Simulation summary

When HfNi₇ (space group P-6m2, #187) is calculated with DFT (PBEsol), the cell volume per atom is 11.4 Å³/atom.
When TiIn₂AlO₆ (space group R3, #146) (+2% biaxial strain in the (0001) plane, other dimensions held) is calculated with PBEsol+DMFT, the largest local d moment surviving at long times in the paramagnet is 0.958 μ_B and the max. d-shell μ_inst is 1.331 μ_B.